According to r²SCAN, Ti6NbMoCu4 in Pmmm, No. 47 (superlattice, 2/2 stacking) (remark: doubtful: it relaxed to a cell whose proportions differ from the given one's by over 8%) has a net magnetic moment μ of 0.24 μ_B/atom.
According to PBEsol+SOC, Co4Fe2AlGa in P4/mmm (1 + 1 superlattice) has a net magnetic moment μ of 1.24 μ_B/atom.
At the MS-B86bl level, Nb2CoIrNi8 in P-4m2, No. 115 (superlattice, 1/1 stacking) shows a net magnetic moment μ of 0.34 μ_B/atom.
At the HSE06+D3(BJ) level, HfTiI5Br in Cm (1 + 1 superlattice) (remark: doubtful) shows a net magnetic moment μ of 0.25 μ_B/atom.
At the PBEsol level, TiAu5 in Cmmm shows a net magnetic moment μ of 0.10 μ_B/atom.
At the rMS-RPBEl level, ScTiAu2 in Pmm2 (1 + 1 superlattice) shows a net magnetic moment μ of 0.38 μ_B/atom.
According to LDA, FeCo3Al2 in P4/mmm, No. 123 has a net magnetic moment μ of 0.83 μ_B/atom.
At the TM level, NdReGe in P4/nmm, No. 129 shows a net magnetic moment μ of 1.09 μ_B/atom.